Calculated properties

## FeCrSiGe [P21, #4], (100) plane strained biaxially by +1%
GGA-PBEsol results
maximum first-shell bond length around silicon: 2.602 Å
out-of-plane strain ε⊥ for the (100) orientation: -0.649 %

## gamma-Ca2SiO4 [Pnma], +2.4% biaxial strain in the (010) plane
GGA-PBEsol results
maximum first-shell bond length around silicon: 1.672 Å
out-of-plane strain ε⊥ for the (010) orientation: -1.968 %

## ZrTaTi2Si4 [Pmmm, #47]
GGA-PBEsol results
maximum first-shell bond length around silicon: 2.950 Å

## Ti8Si7Ge [P2/m], -2.4% uniaxial strain along [100]
GGA-PBE results
maximum first-shell bond length around silicon: 2.839 Å
average lateral strain: 0.733 %

## RuNiGeSi [Pm, #6], (001) plane strained biaxially by -1%
GGA-PBE results
maximum first-shell bond length around silicon: 2.699 Å
out-of-plane strain ε⊥ for the (001) orientation: 0.877 %

## TiNb2TaSi4 [Pmm2], +1% uniaxial strain along [100]
GGA-PBEsol results
maximum first-shell bond length around silicon: 2.961 Å
average lateral strain: -0.478 %

## C54 titanium disilicide, uniaxial [100] strain of -2.4%
DFT-LDA results
maximum first-shell bond length around silicon: 2.742 Å
average lateral strain: 0.368 %

## ordered Si1.5Ge0.5C [Cc, #9], (001) plane strained biaxially by -1.2%
r²SCAN results
maximum first-shell bond length around silicon: 1.998 Å
out-of-plane strain ε⊥ for the (001) orientation: 0.287 %

## B27 titanium monosilicide, (100) plane strained biaxially by +3%
GGA-PBEsol results
maximum first-shell bond length around silicon: 2.746 Å
out-of-plane strain ε⊥ for the (100) orientation: -2.462 %

## GeSi2O6 [C222, #21], uniaxial [100] strain of -1.6%
GGA-PBE results
maximum first-shell bond length around silicon: 1.627 Å
average lateral strain: 0.558 %

## Ti4Si3Ge [P2/m], -1% biaxial strain in the (100) plane
r²SCAN results
maximum first-shell bond length around silicon: 2.998 Å
out-of-plane strain ε⊥ for the (100) orientation: 1.049 %

## Hf2TiMoSi4 [Pmmm]
GGA-PBE results
maximum first-shell bond length around silicon: 3.049 Å